Relaxed structures from a DFT study of the aqueous equilibrium [Mn(C3H2O4)(H2O)4] + C3H2O4²⁻ ⇌ [Mn(C3H2O4)2(H2O)2]²⁻ + 2 H2O; ligand, in any protonation state: malonate

They can include metastable forms and fragments. Learned potentials proposed many of the starting structures.

A dissolved species (6 C, 8 H, 1 Mn and 10 O atoms, charge -2, sextet), relaxed in B3LYP-D4 in a continuum of water:
25
pbc="F F F"
Mn 0.023 -0.707 -0.172
O -2.056 -1.055 0.222
C -2.799 -0.382 1.014
O -3.947 -0.739 1.356
C -2.252 0.946 1.55
C -0.937 0.825 2.333
O 0.051 0.264 1.752
O -0.885 1.296 3.49
H -2.044 1.587 0.677
H -3.008 1.435 2.173
O 2.136 -0.565 -0.537
C 2.772 0.489 -0.879
O 3.965 0.486 -1.252
C 2.029 1.828 -0.803
C 0.755 1.898 -1.654
O -0.151 1.024 -1.441
O 0.65 2.812 -2.5
H 1.721 1.968 0.247
H 2.705 2.643 -1.082
O -0.28 -1.967 -2.086
O 0.516 -2.709 0.852
H -0.402 -2.916 -1.924
H 0.474 -1.915 -2.694
H -0.243 -3.308 0.937
H 1.207 -3.239 0.424

A dissolved species (6 C, 6 H, 1 Mn and 9 O atoms, charge -2, sextet), relaxed in B3LYP-D4 in a continuum of water:
22
pbc="F F F"
Mn -0.192 0.526 -0.646
O -1.305 -1.206 -0.228
C -0.923 -2.412 -0.436
O -1.683 -3.397 -0.351
C 0.553 -2.639 -0.781
C 1.036 -1.9 -2.036
O 0.872 -0.632 -2.078
O 1.582 -2.557 -2.945
H 1.146 -2.252 0.066
H 0.748 -3.711 -0.884
O -1.308 1.852 0.587
C -1.039 2.146 1.803
O -1.651 3.018 2.453
C 0.082 1.36 2.495
C 1.432 1.399 1.77
O 1.47 0.974 0.561
O 2.433 1.818 2.382
H -0.239 0.304 2.523
H 0.203 1.716 3.523
O -0.779 1.828 -2.338
H -0.854 1.407 -3.209
H -1.585 2.359 -2.231

A dissolved species (6 C, 10 H, 1 Mn and 11 O atoms, charge -2, sextet), relaxed in B3LYP-D4 in a continuum of water:
28
pbc="F F F"
Mn 0.072 0.049 -1.332
O 0.823 -1.733 -0.412
C 0.145 -2.583 0.26
O 0.604 -3.676 0.655
C -1.301 -2.221 0.62
C -2.197 -1.876 -0.575
O -1.825 -0.928 -1.348
O -3.257 -2.518 -0.733
H -1.253 -1.322 1.258
H -1.753 -3.035 1.197
O -0.266 1.209 0.447
C 0.567 1.74 1.251
O 1.771 1.98 0.959
C 0.066 2.066 2.643
C 0.103 0.846 3.592
O 0.676 -0.205 3.198
O -0.442 1.002 4.719
H -0.97 2.431 2.595
H 0.686 2.854 3.097
O -0.741 1.82 -2.507
O 2.155 0.919 -1.414
O 0.478 -0.768 -3.426
H 2.855 0.25 -1.376
H -0.474 1.857 -3.44
H 0.515 -1.738 -3.458
H 2.152 1.365 -0.512
H 1.317 -0.473 -3.815
H -0.505 2.688 -2.142

A dissolved species (6 C, 4 H, 1 Mn and 8 O atoms, charge -2, sextet), relaxed in B3LYP-D4 in a continuum of water:
19
pbc="F F F"
Mn 0.199 0.265 0.006
O 2.528 -3.172 0.254
C 1.866 -2.215 -0.185
O 1.067 -1.519 0.544
C 1.967 -1.861 -1.673
C 2.328 -0.404 -1.988
O 1.579 0.519 -1.496
O 3.301 -0.169 -2.724
H 2.685 -2.529 -2.16
H 0.969 -2.042 -2.11
O -1.802 0.364 -0.456
C -2.71 0.942 0.248
O -3.85 1.187 -0.182
C -2.367 1.307 1.697
C -1.123 2.181 1.893
O -1.222 3.23 2.552
O -0.014 1.77 1.388
H -2.17 0.356 2.224
H -3.23 1.79 2.166

A dissolved species (6 C, 8 H, 1 Mn and 10 O atoms, charge -2, sextet), relaxed in B3LYP-D4 in a continuum of water:
25
pbc="F F F"
Mn -0.147 -0.574 0.409
O 1.798 -0.48 1.312
C 2.852 0.016 0.786
O 3.996 -0.121 1.271
C 2.689 0.84 -0.496
C 2.044 0.082 -1.664
O 0.893 -0.436 -1.473
O 2.659 0.022 -2.75
H 2.022 1.685 -0.255
H 3.661 1.238 -0.806
O -2.146 -0.794 -0.336
C -2.881 0.134 -0.819
O -4.102 -0.001 -1.05
C -2.212 1.473 -1.15
C -1.537 2.161 0.044
O -0.656 1.501 0.69
O -1.86 3.337 0.318
H -1.42 1.267 -1.889
H -2.944 2.152 -1.601
O 0.027 -2.869 0.189
O -0.916 -1.025 2.535
H -0.529 -3.371 0.806
H -0.394 -1.683 3.021
H 0.929 -3.189 0.354
H -1.825 -1.365 2.554

A dissolved species (6 C, 12 H, 1 Mn and 12 O atoms, charge -2, sextet), relaxed in B3LYP-D4 in a continuum of water:
31
pbc="F F F"
Mn -0.085 -1.028 -0.457
O -0.734 1.385 2.794
C -1.244 0.717 3.74
O -1.222 1.061 4.948
C -1.958 -0.618 3.429
C -1.965 -0.98 1.958
O -0.905 -1.507 1.484
O -2.986 -0.721 1.266
H -1.442 -1.403 4.002
H -2.986 -0.539 3.811
O 1.239 2.882 -1.081
C 1.681 3.001 -2.262
O 1.894 4.097 -2.837
C 1.976 1.726 -3.083
C 1.92 0.464 -2.246
O 0.821 -0.182 -2.219
O 2.941 0.137 -1.584
H 2.973 1.84 -3.534
H 1.236 1.682 -3.896
O 0.036 -3.155 -1.206
O 1.985 -1.373 0.348
O -2.196 -1.08 -1.236
O -0.314 1.057 0.158
H -0.791 -3.661 -1.156
H 0.7 -3.708 -0.764
H 2.148 -0.954 1.207
H 2.503 -0.839 -0.325
H -2.656 -0.93 -0.357
H -2.432 -0.322 -1.793
H 0.297 1.729 -0.237
H -0.432 1.222 1.129

A dissolved species (6 C, 6 H, 1 Mn and 9 O atoms, charge -2, sextet), relaxed in B3LYP-D4 in a continuum of water:
22
pbc="F F F"
Mn 0.835 0.177 -0.017
O 0.884 0.767 2.024
C 0.187 0.256 2.968
O 0.325 0.561 4.17
C -0.889 -0.768 2.585
C -0.378 -1.96 1.77
O 0.205 -1.712 0.655
O -0.565 -3.113 2.205
H -1.396 -1.126 3.487
H -1.625 -0.237 1.956
O 1.051 -0.349 -2.067
C 0.149 -0.228 -2.966
O 0.351 -0.437 -4.179
C -1.259 0.175 -2.511
C -1.321 1.482 -1.714
O -0.625 1.556 -0.64
O -2.051 2.406 -2.123
H -1.925 0.237 -3.378
H -1.622 -0.627 -1.844
O 2.992 0.671 -0.069
H 3.326 1.285 0.604
H 3.352 0.984 -0.915

A dissolved species (6 C, 4 H, 1 Mn and 8 O atoms, charge -2, sextet), relaxed in B3LYP-D4 in a continuum of water:
19
pbc="F F F"
Mn -0.217 -0.24 0.055
O -2.148 0.2 0.604
C -2.505 1.133 1.414
O -3.649 1.218 1.892
C -1.469 2.207 1.768
C -0.144 1.693 2.341
O 0.515 0.831 1.649
O 0.259 2.143 3.427
H -1.225 2.734 0.829
H -1.913 2.927 2.464
O 0.404 0.168 -1.862
C 1.162 -0.581 -2.581
O 1.324 -0.411 -3.802
C 1.926 -1.71 -1.879
C 1.071 -2.696 -1.075
O 0.299 -2.216 -0.164
O 1.174 -3.912 -1.306
H 2.613 -1.228 -1.161
H 2.523 -2.259 -2.614

A dissolved species with 12 outer waters (6 C, 32 H, 1 Mn and 22 O atoms, charge -2, sextet), relaxed in B3LYP-D4 in a continuum of water:
61
pbc="F F F"
Mn 0.282 -0.251 0.154
O -1.872 -0.511 0.385
C -2.595 0.068 1.259
O -3.666 -0.42 1.699
C -2.122 1.414 1.792
C -0.832 1.303 2.613
O 0.164 0.719 2.096
O -0.815 1.817 3.762
H -1.891 2.056 0.928
H -2.908 1.886 2.389
O 2.461 -0.074 0.039
C 3.08 0.939 -0.425
O 4.183 0.874 -1.016
C 2.381 2.294 -0.285
C 1.189 2.326 -1.244
O 0.169 1.641 -0.941
O 1.297 2.979 -2.319
H 2.006 2.39 0.743
H 3.078 3.106 -0.513
O 0.276 -1.284 -1.846
O 0.545 -2.245 1.171
H -0.541 -1.779 -2.107
H 1.016 -1.925 -1.991
H -0.163 -2.863 0.901
H 1.409 -2.633 0.888
O 2.434 -2.903 -2.372
H 2.989 -2.179 -2.772
H 2.353 -3.591 -3.049
O -4.995 0.575 3.859
H -5.201 -0.21 4.388
H -4.506 0.227 3.07
O 3.745 -0.741 -3.304
H 2.923 -0.266 -3.576
H 4.024 -0.272 -2.489
O 3.1 -2.728 0.304
H 2.947 -3.009 -0.624
H 3.072 -1.745 0.229
O -1.03 3.314 -3.758
H -0.194 3.177 -3.248
H -0.766 3.855 -4.517
O 1.277 0.4 -3.873
H 0.817 -0.114 -3.171
H 1.254 1.321 -3.558
O 4.019 2.821 -3.169
H 4.256 2.176 -2.473
H 3.074 3.001 -2.978
O -4.338 -3.092 1.715
H -5.149 -3.207 1.197
H -4.137 -2.125 1.661
O -1.974 -3.205 0.212
H -2.778 -3.466 0.71
H -2.008 -2.216 0.268
O -1.932 -2.766 -2.474
H -2.041 -3.106 -1.551
H -1.679 -3.537 -3.004
O -3.173 2.279 5.162
H -3.821 1.68 4.729
H -2.341 2.142 4.653
O 1.56 1.726 5.115
H 0.702 1.755 4.621
H 1.384 2.202 5.939

A dissolved species with 12 outer waters (6 C, 32 H, 1 Mn and 22 O atoms, charge -2, sextet), relaxed in B3LYP-D4 in a continuum of water:
61
pbc="F F F"
Mn -0.004 -0.441 -0.492
O -2.098 -0.82 -0.1
C -2.833 -0.222 0.754
O -3.942 -0.657 1.138
C -2.347 1.115 1.313
C -0.998 1.086 2.031
O -0.026 0.479 1.479
O -0.896 1.693 3.125
H -2.222 1.795 0.454
H -3.107 1.537 1.977
O 2.048 -0.018 -0.948
C 2.636 1.106 -0.865
O 3.886 1.206 -0.798
C 1.794 2.376 -0.791
C 0.524 2.403 -1.642
O -0.304 1.44 -1.527
O 0.343 3.392 -2.391
H 1.474 2.459 0.263
H 2.417 3.246 -1.02
O -0.201 -1.735 -2.355
O 0.522 -2.39 0.552
H -0.717 -2.517 -2.064
H 0.715 -2.062 -2.526
H -0.115 -3.049 0.209
H 1.425 -2.75 0.372
O -1.733 -3.454 -0.756
H -2.496 -4.077 -0.744
H -2.104 -2.586 -0.475
O -2.872 1.572 -2.556
H -1.979 1.462 -2.155
H -2.735 2.354 -3.13
O 5.21 3.575 -0.462
H 4.72 2.725 -0.583
H 6.117 3.308 -0.254
O -1.86 3.841 -3.919
H -1.602 3.66 -4.835
H -1.045 3.651 -3.382
O -4.061 -4.938 -0.589
H -4.581 -4.106 -0.446
H -4.375 -5.288 -1.436
O 2.352 -0.1 2.681
H 1.477 0.084 2.25
H 2.162 -0.77 3.355
O -5.361 -2.577 -0.135
H -4.782 -1.894 0.3
H -5.636 -2.173 -0.971
O 3.096 -3.196 0.047
H 3.627 -2.426 0.387
H 3.465 -3.985 0.47
O 4.364 -0.98 0.983
H 4.344 -0.301 0.275
H 3.664 -0.675 1.609
O -2.963 2.944 4.412
H -2.225 2.489 3.937
H -2.549 3.324 5.201
O 2.527 -2.209 -2.522
H 2.761 -2.81 -1.785
H 2.535 -1.337 -2.068
O 1.672 2.406 3.908
H 2.15 1.619 3.579
H 0.741 2.194 3.661
